gaseous AuCl⁺, doublet, cation of: gold monochloride by ωB97X-D3(BJ) -> Au-Cl distance 2.241 Å